monoclinic LaTmS3 in #11
functional: r²SCAN
elastic modulus c44: 47.3 GPa
elastic modulus c55: 30.7 GPa
elastic modulus c66: 38.8 GPa
elastic modulus c15: -5.3 GPa
elastic modulus c25: -4.1 GPa
elastic modulus c35: 1.9 GPa

monoclinic RhAu2Zn8 in #12
functional: r²SCAN
(ρλ)_max (worst transport axis): 13.7 ×10⁻¹⁶ Ω m²

tetragonal Hf3Pd12Cu in #123
functional: r²SCAN
Hf–Pd nearest-neighbor distance: 2.74 angstrom
Pd–Cu nearest-neighbor distance: 2.76 angstrom
nearest-neighbour spacing d(Pd–Pd): 2.76 angstrom

La2Pt3AgGe4 in P-4m2
functional: r²SCAN
L*: 72
a*: 2
CIE b*: 1
CIE 1976 a,b chroma: 2

tetragonal SrScIn2 in #123
functional: r²SCAN
size of the Sr NMR quadrupolar coupling C_Q: 10.8 MHz
highest-frequency Sr NQR line: 1.80 MHz
EFG V_zz (In): -13.7 ×10²¹ V/m²
asymmetry parameter η of the In EFG tensor: 0.32
size of the In NMR quadrupolar coupling C_Q: 256 MHz
highest-frequency In NQR line: 42.3 MHz

monoclinic PdNpBr6 in #12
functional: r²SCAN+rVV10
average electron effective mass: 2.40 m0

trigonal DyTm2N3 in #164
functional: r²SCAN
remark: 4f levels left out
calculated E_gap: 0.5 eV

orthorhombic Sr2Zn3Ge in #25
functional: r²SCAN
remark: metallic, and in good metals electrons carry most of the heat
κ_el at 300 K from the Wiedemann–Franz relation: 24 W m-1 K-1
B/G ratio: 1.58
longitudinal sound velocity: 4.10 km/s
S-wave velocity V_S: 2.40 km/s
average acoustic velocity: 2.66 km/s
characteristic Debye temperature Θ: 271 K
minimum lattice contribution to the thermal conductivity: 0.58 W m-1 K-1

rhombohedral Co7Pt6 in #166
functional: r²SCAN
nearest-neighbour spacing d(Co–Co): 2.37 angstrom
nearest-neighbour spacing d(Pt–Pt): 2.54 angstrom
Co–Pt nearest-neighbor distance: 2.61 angstrom

tetragonal Sc4CSb2 in #139
functional: r²SCAN
volume: 21 Å³ per atom

orthorhombic CaY2Te3 in #71
functional: r²SCAN+rVV10
Y 4d PDOS per atom integrated over occupied states: 2.3
Te 5s PDOS per atom integrated over occupied states: 1.7
centre of gravity of the occupied Te 5s states with respect to the Fermi energy: -12.82 eV
Te 5p PDOS per atom integrated over occupied states: 4.8
centre of gravity of the occupied Te 5p states with respect to the Fermi energy: -4.46 eV

trigonal Ca2Pd3AuIn2 in #156
functional: r²SCAN
remark: metallic, and in good metals electrons carry most of the heat
B/G ratio: 2.78
longitudinal sound velocity: 3.76 km/s
S-wave velocity V_S: 1.86 km/s
average acoustic velocity: 2.08 km/s
characteristic Debye temperature Θ: 225 K
minimum lattice contribution to the thermal conductivity: 0.55 W m-1 K-1

trigonal Ba3Y2TcO9 in #164
functional: r²SCAN
Ba 5d partial density of states at the Fermi level per eV per Ba atom: 0.033
Y 4d partial density of states at the Fermi level per eV per Y atom: 0.034
Tc 4d partial density of states at the Fermi level per eV per Tc atom: 1.14
O 2p partial density of states at the Fermi level per eV per O atom: 0.091

monoclinic Ba2ZnGeN in #11
functional: r²SCAN+rVV10
Ba 5d partial density of states at the Fermi level per eV per Ba atom: 0.20
Zn 3d partial density of states at the Fermi level per eV per Zn atom: 0.027
Ge 4s partial density of states at the Fermi level per eV per Ge atom: 0.014
Ge 4p partial density of states at the Fermi level per eV per Ge atom: 1.00
N 2p partial density of states at the Fermi level per eV per N atom: 0.25

CsNdGeI6 in P312
functional: r²SCAN+rVV10
VB1–VB2 splitting: 0.50 eV

hexagonal Sc3Ru2PdGa3 in #189
functional: r²SCAN
remark: metallic, and in good metals electrons carry most of the heat
B/G ratio: 4.50
longitudinal sound velocity: 4.82 km/s
S-wave velocity V_S: 1.99 km/s
average acoustic velocity: 2.26 km/s
characteristic Debye temperature Θ: 262 K
minimum lattice contribution to the thermal conductivity: 0.75 W m-1 K-1